optB88-vdW//rev-vdW-DF2 predicts that the reaction Al(EtCp)(CH3)2* → Al(EtCp)(CH3)* + CH3* on Al-terminated RuAl(100) (remark: this method puts whole depositions too far uphill) has a reaction energy at infinite separation of the adsorbed species of 0.15 eV.

r2SCAN with semicore states predicts that an O atom (bonded to 1 In, 1 Ga and 1 Zn at 1.82 to 2.12 Å) in amorphous InGaZnO4 of low density (5.24 g/cm³) (defect-free, quenched sample 1) (remark: such values missed their lab check; a learned potential made the glass) has a ¹⁷O QCC (C_Q) of 5.91 MHz.

LAK gives Cu₄InSc [F-43m] (r2SCAN structure) an average Fermi velocity of 4.52 ×10⁵ m/s.

ωB97M-V/C-PCM//B3LYP-D4 gives Al-O bond breaking by HF(aq) plus H₃O⁺(aq) in Al₂O₃ modeled as an Al(OH)F(H₂O)-OAl(OH)₂(H₂O) cluster (3 further explicit waters, etchant at 1 mol/L, its parts already together, a path on which the metal first binds the new group) (remark: this method missed its lab check; the change with temperature is unreliable; the metal has fewer neighbors than in many solids, so may react far more easily than its film; the metal may hold too few waters; ωB97M-V's barriers on metals are below measured ones; forms with a further bridge, which can be much lower, were left out) a log10(k_Eyring/s⁻¹) per bond at 80 °C with 1 mol/L pre-associated etchant of 3.7.

r2SCAN+rVV10 gives a C atom (in C2H5Zn; bonded to 3 H and C) of the adsorbed product of the step ZnEt2 → ZnEt* + Et* on bare Mo(110) (coverage 0.89 per nm²) (remark: the product may have lower forms) a shortest C-H bond distance of 1.09 Å, a C-H bond length (max) of 1.10 Å, a bonded C–C distance of 1.53 Å and a vertical offset Δz from the highest non-H atom of the pre-adsorption surface of 4.1 Å.

optB88-vdW//r2SCAN+rVV10 predicts that the reaction Mo(CO)6 → Mo(CO)5* + CO at a full inhibitor layer of 1,2,4-triazole (bound by triazole + NH2* → C2H2N3* + NH3; 3.4 per nm²), less one molecule per cell, on amorphous Si₃N₄ with 4.3×10¹⁴ cm⁻² NH₂ and 4.3×10¹⁴ cm⁻² NH (1.16 nm² cell) (remark: not checked against measurements; its edge-sharing tetrahedra may be unusually reactive; one patch of a glass that a learned potential made; the slab has a lower form) has a transition-state energy relative to the separated reactants of 0.70 eV, an activation barrier from the adsorbed state of 1.58 eV, an E_TS(inhibited) − E_TS(uninhibited), each at its best site of 0.27 eV, a reaction energy before product desorption, relative to the separated reactants of 0.05 eV and a ΔE_rxn (separated reactants → separated products) of 0.20 eV.

r2SCAN on HSE06 geometries gives interstitial C next to interstitial C in C [Fd-3m] (charge -1, spin 1/2, about C1 symmetry, nucleus: C with 3 C at 1.36 to 1.43 Å, part of the defect, 2.21 Å from the atom with the most spin) a net spin within the atom's Voronoi cell of 0.255 electrons.

r²SCAN gives an O atom (neighbours Ga at 1.90 Å (which has 4 O), In at 2.14 Å (5 O), In at 2.19 Å (6 O); 3.43 Å from the defect) at an O vacancy (charge +1; the missing O was bonded to 1 In, 1 Ga and 2 Zn; nearest metals Ga at 1.9 Å, Zn at 2.2 Å, Zn at 2.2 Å, In at 2.4 Å and In at 3.5 Å) in amorphous In-Ga-Zn oxide (In:Ga:Zn = 3:2:1) (remark: not checked against measurements; a learned potential made the glass; it may ionize in a larger cell; this form is never the stable one in HSE06) a one-third of the trace of the ¹⁷O hyperfine tensor of -71.0 MHz, a smallest-magnitude principal value of the ¹⁷O hyperfine tensor of -57.0 MHz, an intermediate-magnitude principal component of the oxygen-17 hyperfine interaction of -57.0 MHz and a largest-magnitude principal component of the oxygen-17 hyperfine interaction of -100 MHz.